| Compound | Space group | System | expt. | Method | Average electron effective mass [mₑ] |
|---|---|---|---|---|---|
| In2O3 | Pbcn | +4.5% shear strain between [010] and [100] | unstrained In2O3 (cubic, Ia-3): electron mass 0.3 m_e | GGA-PBE | 0.13 |